Calculated properties

HSE06 hybrid DFT run on SiO₂-covered Si(110), Si atom (bonded to 1 H at 1.62 Å, 1 O at 1.62 Å and 2 Si at 2.32 to 2.33 Å; bonded to the added H; 1.1 Å into the Si from the interface) at interstitial H (charge +1; 0.6 Å into the Si from the interface) in a stack (remark: one small model of the interface) finished: net charge on Si from ground-state IAO population analysis = 0.74 e
HSE06 hybrid DFT run on SiO₂/4H-SiC stack with (0001) and (000-1) interfaces, Si atom (bonded to 2 O at 1.59 to 1.92 Å and 2 C at 1.86 to 1.87 Å; 1.9 Å from the defect's centre; 0.6 Å into the 4H-SiC from the interface at the Si face (0001) of 4H-SiC) at a C vacancy (charge +2; 1.3 Å into the 4H-SiC from the interface at the Si face (0001) of 4H-SiC) in a stack (remark: one small model of the interface; atoms move off their sites) finished: net charge on Si from ground-state IAO population analysis = 1.41 e